We ran PBEsol+U on the potassium manganese sulfide K$_{2}$MnS$_{2}$ (Ibam) and found that its calculated E$_{g}$ is 2.0 eV.
When the zirconium vanadium oxide ZrV$_{3}$O$_{6}$ (R$\bar{3}$) (fixed ZrNb$_{3}$O$_{6}$ cell) is calculated with hybrid DFT (HSE06) (remark: doubtful: the cells may be in different spin or electronic states, so their differences needn't come from the stated change), the calculated E$_{g}$ is 2.2 eV.